DFT-HSE06 run on orthorhombic SiC (silicon carbide) [Amm2], neutral silicon-on-carbon antisite defect (Si_C) (next to 1 C), 48-atom cell finished: calculated largest energy gap near the Fermi level = 1.076 eV, calculated energy gap between occupied and unoccupied states = 1.076 eV [experiment: undoped SiC (2H, P63mc): band gap = 3.33 eV (indirect, exciton gap)]
DFT-HSE06 run on orthorhombic ordered HfSn0.5Ge0.5O4 [Pmmm], neutral germanium-on-tin antisite defect (Ge_Sn), 48-atom cell finished: mean outward relaxation of the nearest neighbours around the defect = -0.120 Å, maximum change in position of a host atom = 0.132 Å
HSEsol run on B2 cobalt monosilicide, titanium-on-cobalt substitution (Ti_Co), 25% Ti finished: density of states within about 0.4 eV of the Fermi energy = 0.399 states/eV per atom, degree of spin polarisation around EF = -33.69 %, net spin magnetisation per cell = 2.23 Bohr magnetons, largest atomic spin magnetic moment = 0.991 Bohr magnetons
DSH run on Mg6S5Se [C2/m], As substituting for S (site 2 of 3), 1 in 20 finished: net spin magnetisation per cell = 1 Bohr magnetons, largest atomic spin magnetic moment = 0.428 Bohr magnetons
DFT-r2SCAN run on tetragonal YGe(001) [I41/amd], 21.3 Å film finished: surface energy per unit area = 0.98 J/m^2
DFT-r2SCAN run on orthorhombic SnAg2STe2(100) [Cmc21], 19.9 Å film finished: CBM depth below vacuum = 4.66 eV
DFT-HSE06 run on rhombohedral PtRh(10-11) [R-3m], 9.4 Å film finished: electron work function = 5.32 eV
DFT-PBEsol run on tetragonal FeSb2O6(100) [P42/mnm], 7.0 Å film finished: density of states within about 0.2 eV of the Fermi energy = 0.227 states/eV per atom